With r²SCAN+rVV10, we obtain for C$_{16}$H$_{13}$NO$_{7}$Zn [P-1] a number of electrons in occupied 2p states per N atom of 3.2, a centroid of the occupied N 2p PDOS (E$_{VBM}$ = 0) of -5.37 eV, a number of electrons in occupied 1s states per H atom of 0.6, a centroid of the occupied H 1s PDOS (E$_{VBM}$ = 0) of -6.27 eV, a number of electrons in occupied 3d states per Zn atom of 9.9 and a centroid of the occupied Zn 3d PDOS (E$_{VBM}$ = 0) of -5.00 eV.

With r2SCAN, we obtain for Ca$_{3}$Mg$_{7}$Ag$_{4}$ [C2/m] a number of electrons in occupied 4d states per Ag atom of 9.9 and an occupied Ag 4d band center relative to the Fermi level of -5.29 eV.

Calculations on hafnium germanate [I4$_{1}$/amd] with r2SCAN yield a number of electrons in occupied 5d states per Hf atom of 1.6, a centroid of the occupied Hf 5d PDOS (E$_{VBM}$ = 0) of -3.03 eV, a number of electrons in occupied 4s states per Ge atom of 0.5, a centroid of the occupied Ge 4s PDOS (E$_{VBM}$ = 0) of -6.67 eV, a number of electrons in occupied 4p states per Ge atom of 0.9 and a centroid of the occupied Ge 4p PDOS (E$_{VBM}$ = 0) of -3.76 eV.

Calculations on BaAlSn$_{3}$ [Cmcm] with r2SCAN yield a number of electrons in occupied 5p states per Sn atom of 2.8 and an occupied Sn 5p band center relative to the Fermi level of -2.84 eV.

With r²SCAN+U, we obtain for LiGd$_{2}$MoO$_{6}$ [C2/m] a number of electrons in occupied 2p states per O atom of 4.9 and a centroid of the occupied O 2p PDOS (E$_{VBM}$ = 0) of -3.53 eV.

With r2SCAN, we obtain for Sc$_{12}$Fe$_{6}$Bi [Im-3] a number of electrons in occupied 6p states per Bi atom of 4.1 and an occupied Bi 6p band center relative to the Fermi level of -3.39 eV.

With r2SCAN, we obtain for ScNb2Ge2 [P4/mbm] a number of electrons in occupied 3d states per Sc atom of 1.9, an occupied Sc 3d band center relative to the Fermi level of -1.59 eV, a number of electrons in occupied 4d states per Nb atom of 4.5, an occupied Nb 4d band center relative to the Fermi level of -2.04 eV, a number of electrons in occupied 4s states per Ge atom of 1.2 and an occupied Ge 4s band center relative to the Fermi level of -9.35 eV.

Calculations on Zr$_{2}$Ni$_{9}$Ga [P4/mmm] with r2SCAN yield a number of electrons in occupied 4d states per Zr atom of 3.3, an occupied Zr 4d band center relative to the Fermi level of -3.12 eV, a number of electrons in occupied 3d states per Ni atom of 8.9, an occupied Ni 3d band center relative to the Fermi level of -1.96 eV, a number of electrons in occupied 4s states per Ga atom of 1.3 and an occupied Ga 4s band center relative to the Fermi level of -7.46 eV.

Calculations on MnGeTeO$_{6}$ [P-31c] with r²SCAN+U yield a number of electrons in occupied 5s states per Te atom of 0.7, a centroid of the occupied Te 5s PDOS (E$_{VBM}$ = 0) of -10.38 eV, a number of electrons in occupied 5p states per Te atom of 1.3, a centroid of the occupied Te 5p PDOS (E$_{VBM}$ = 0) of -6.12 eV, a number of electrons in occupied 2p states per O atom of 5.0 and a centroid of the occupied O 2p PDOS (E$_{VBM}$ = 0) of -3.40 eV.

With r²SCAN+rVV10, we obtain for Cs$_{2}$HgCl$_{2}$F$_{2}$ [I4/mmm] a number of electrons in occupied 5p states per Cs atom of 6.0, a centroid of the occupied Cs 5p PDOS (E$_{VBM}$ = 0) of -6.13 eV, a number of electrons in occupied 5d states per Hg atom of 9.9, a centroid of the occupied Hg 5d PDOS (E$_{VBM}$ = 0) of -4.76 eV, a number of electrons in occupied 3p states per Cl atom of 5.7 and a centroid of the occupied Cl 3p PDOS (E$_{VBM}$ = 0) of -1.53 eV.

Calculations on RaSrCo$_{2}$O$_{6}$ [Amm2] with r²SCAN+U yield a number of electrons in occupied 3d states per Co atom of 6.9, a centroid of the occupied Co 3d PDOS (E$_{VBM}$ = 0) of -3.79 eV, a number of electrons in occupied 2p states per O atom of 5.0 and a centroid of the occupied O 2p PDOS (E$_{VBM}$ = 0) of -2.69 eV.

With r2SCAN, we obtain for UFeB$_{4}$ [Pbam] a number of electrons in occupied 6d states per U atom of 2.8, an occupied U 6d band center relative to the Fermi level of -4.53 eV, a number of electrons in occupied 5f states per U atom of 2.8, an occupied U 5f band center relative to the Fermi level of -1.09 eV, a number of electrons in occupied 3d states per Fe atom of 6.7 and an occupied Fe 3d band center relative to the Fermi level of -2.22 eV.